Simulation summary

4H-Ge, (0001) facet, 13.4 Å film, hydrogen-capped | r2SCAN meta-GGA | surface energy referenced to the bulk and molecular H2 0.273 J/m2